Computed values

## CuAgCa₂As₂ (space group P6̄m2), with the lattice vectors of Sr₂AgCuAs₂
DFT-PBEsol results
remark: without LO-TO splitting
highest-frequency Γ mode without LO–TO splitting: 203 1/cm